Calculated properties

| crystal | theory | remark | result |
|---|---|---|---|
| oxygen chemisorbed on a one-atom-thick platinum overlayer on silver on the (110) face of tantalum at +2 percent strain | PET-MAD (a learned potential) | - | E_ad of O at 1/4 ML coverage -3.00 eV; oxygen adsorption energy for the coverage step from 1/4 to 1/2 ML -2.12 eV; adsorption energy E_ads of the O added between 1/2 and 1 ML -0.506 eV; vertical vibrational frequency of oxygen at a coverage of 1/4 monolayer 241 cm^-1 |
| a-Ti0.50Si0.50/Si contact sample #3 with Si-site Sb in the film (site #4, neighbors 7 × Ti, 3 × Si) | PET-MAD (a learned potential, unrelaxed) | - | segregation energy E_seg from the bulk 1.24 eV |
| As for Si in plane 4 (site 2, with 4 Si as neighbours) at a contact of amorphous Co0.50Si0.50 on Si, sample 2 | r2SCAN (VASP, unrelaxed) | - | segregation energy E_seg from the bulk -0.593 eV; change in electron Schottky barrier height -0.899 eV |
| O-covered Al(111) under a strain of -4.9% | HSE06 (our DFT code) | - | E_ad of O at 1/4 ML coverage -4.18 eV; oxygen adsorption energy for the coverage step from 1/4 to 1/2 ML -4.35 eV; adsorption energy E_ads of the O added between 1/2 and 1 ML -4.40 eV; ΔΦ at 1/4 ML 0.39 eV |
| Se-doped a-Ti0.50(Si,Ge)0.50/Si0.5Ge0.5 interface (sample 10, dopant on Si site 3 in layer 1, coordination 4 Ti + 1 Ge + 1 Si) | PET-MAD (a learned potential, unrelaxed) | - | segregation energy E_seg from the bulk -1.98 eV |
| a Σ11(113) grain boundary in Cu with C in hole 1 and C in hole 3, in a 4-fold cell | PET-MAD (a learned potential) | - | average segregation energy per defect -0.541 eV; grain boundary energy per unit area -0.0663 J m-2; GB excess volume 0.424 Å |
| Se-doped a-Ti0.50Si0.50/Si contact (wide sample 5, dopant on Si site 10 in the film, next to 4 Ti + 2 Si) | PET-MAD (a learned potential, unrelaxed) | - | segregation energy E_seg from the bulk -1.90 eV |
| (11-22) boundary between ruthenium grains with interstitial carbon impurities in cavities 2 and 3 | PET-MAD (a learned potential) | - | average segregation energy per defect -0.831 eV; grain boundary energy per unit area -0.588 J m-2; GB excess volume 0.380 Å |
| grain boundary on the (10-14) plane in Ru | LDA (SIESTA, unrelaxed, basis: double-ζ polarised) | - | RA 0.5758 fΩ m² |
| oxygen chemisorbed on a one-atom-thick rhenium overlayer on ruthenium on the (111) face of palladium at -4.9 percent strain | r2SCAN (our DFT code) | may be unconverged | ΔΦ at 1/4 ML 0.10 eV |
| reaction in which SiF2 inserts into the bond between H3Si and chlorine | OrbMol (a learned potential, on PBE0 structures) | - | dissociation energy of the complex back to reactants 12.16 kJ/mol; barrier to insertion 65.75 kJ/mol; energy of reaction -125.19 kJ/mol |
| substitutional Ga at the Ge site with 8 Ti and 1 Si neighbours (site 13) in the amorphous layer of the a-Ti0.50(Si,Ge)0.50/Si0.5Ge0.5 contact (sample 3) | HSE06 + SOC | - | segregation energy E_seg from the bulk -0.306 eV; change in electron Schottky barrier height -0.0129 eV |
| B migration along the Si⁰–Si²⁺–O path at the Si(001)/SiO2 interface (model A, entry 34, Si–Si distance 2.38 Å, Si–O–Si angle 142°) | PET-MAD (a learned potential) | - | total-energy change for the migration step -0.549 eV; activation barrier E_a for the diffusion jump 0.212 eV |
| O hop in model B, entry 55 (Si(001)/SiO2 interface, path Si(0)-Si(+2)-NH with NH replacing O, r(Si-Si) = 2.36 Å, θ(Si-O-Si) = 153°) at ε = +1.0% | PET-MAD (a learned potential) | - | form. energy w.r.t. the atom in c-Si -1.19 eV; total-energy change for the migration step 3.95 eV |
| Si hopping along O-Si⁴⁺-O at a Si(111)/SiO2 interface, model A (around 16: Si-O-Si 139° and 152°) | PET-MAD (a learned potential) | - | form. energy w.r.t. the atom in c-Si 3.86 eV; total-energy change for the migration step 0.918 eV; activation barrier E_a for the diffusion jump 2.73 eV |
| substitutional B on Si site 8 (7 Ti, 1 Ge and 1 Si neighbors) in the amorphous Ti0.50(Si,Ge)0.50 contact layer on Si0.5Ge0.5 (sample 17) | r2SCAN (VASP, relaxed) | - | segregation energy E_seg from the bulk 0.363 eV; change in electron Schottky barrier height 0.0937 eV; ΔV on dopant incorporation 1.04 Å³ |
| Σ3(112) twin boundary in Mo with O occupying interstitial position 1 | LDA (SIESTA, on a learned potential's structure, single-ζ) | - | RA 0.9974 fΩ m² |
| O/Fe(110) adsorption system | BEEF-vdW (VASP) | - | E_ad of O at 1/4 ML coverage -3.17 eV; vertical vibrational frequency of oxygen at a coverage of 1/4 monolayer 455 cm^-1 |
| O-covered Pt(111) under a strain of +3% | r2SCAN (VASP, four layers) | - | E_ad of O at 1/4 ML coverage -1.49 eV; ΔΦ at 1/4 ML 0.14 eV; vertical vibrational frequency of oxygen at a coverage of 1/4 monolayer 419 cm^-1 |
| B for Si in the film (site 12, with 4 Ti and 3 Si as neighbours) at a contact of amorphous Ti0.33Si0.67 on Si, sample 3 | r2SCAN (VASP, relaxed) | - | segregation energy E_seg from the bulk -1.92 eV; change in electron Schottky barrier height -0.136 eV; ΔV on dopant incorporation 2.53 Å³ |
| a Σ3(111) grain boundary in Ir with S for its roomy atom, in a 2-fold cell | PET-MAD (a learned potential) | - | average segregation energy per defect -1.21 eV; grain boundary energy per unit area -1.41 J m-2; GB excess volume 1.19 Å |
| Σ13(320) Rh grain boundary with N substituted at the tight site | LDA (VASP, on a learned potential's structure) | - | average segregation energy per defect 0.305 eV; grain boundary energy per unit area 1.99 J m-2 |
| H3Si-SiH3 bond activation by insertion of N(NH2) | MP2 (PySCF) | - | barrier to insertion 5.97 kJ/mol; energy of reaction -324.10 kJ/mol; attacker singlet/triplet gap 64.89 kJ/mol |
| a (21-30) grain boundary in Ru with S for its tight atom | LDA (CP2K, unrelaxed, minimal basis) | - | RA 0.6634 fΩ m² |
| H3C-SiH3 bond activation by insertion of CF(OH) | OrbMol (a learned potential, on PBE0 structures) | - | barrier to insertion 111.27 kJ/mol; energy of reaction -165.56 kJ/mol; attacker singlet/triplet gap 247.77 kJ/mol |
| S-doped Σ13(320) boundary of molybdenum (S in interstice 1, large-volume Mo site vacant, S substituted for Mo at the small-volume site) | PET-MAD (a learned potential) | - | average segregation energy per defect -2.12 eV; GB excess volume 0.903 Å |
| a Σ13(510) grain boundary in Cu with O for its roomy atom and S for its tight atom | PET-MAD (a learned potential) | - | average segregation energy per defect -0.771 eV; GB excess volume 1.14 Å |
| Σ13(320) Mo grain boundary with C substituted at the loose site and S at the tight site | r2SCAN | - | average segregation energy per defect -1.90 eV; grain boundary energy per unit area 0.256 J m-2; GB excess volume 0.844 Å; RA 1.044 fΩ m² |
| Ga-for-Si substitution at plane 2, site 3 (4-fold coordinated by Si) in a-Ti0.50Si0.50-on-Si contact sample 22 | r2SCAN (VASP, relaxed) | - | segregation energy E_seg from the bulk -0.529 eV; change in electron Schottky barrier height 0.401 eV; ΔV on dopant incorporation 1.84 Å³ |
| P-doped a-Ni0.50(Si,Ge)0.50/Si0.5Ge0.5 interface (sample 4, dopant on Si site 4 in layer 2, coordination 1 Ni + 2 Ge + 2 Si) | r2SCAN | - | ΔV on dopant incorporation 0.0112 Å³; residual ΔE after dopant removal 0.00028 eV; residual volume change after dopant removal (absolute value) 0.035 Å³ |
| a Σ9(114) grain boundary in Mo, second form | r2SCAN | - | grain boundary energy per unit area 2.40 J m-2; GB excess volume 0.0746 Å; RA 0.9776 fΩ m² |
| Si¹⁺→O→Sn jump of Sb (Sn replacing Si⁴⁺) in SiO2/Si(110) interface structure A (crossing no. 34, θ(Si–O–Si) = 164°) strained by +0.7% | PET-MAD (a learned potential) | - | form. energy w.r.t. the atom in c-Si 2.94 eV; total-energy change for the migration step -1.49 eV |